Crystal, Space group, Functional, Volume [Å³/atom]
Ag2GaSbSe4, Cmme, r2SCAN, 22.1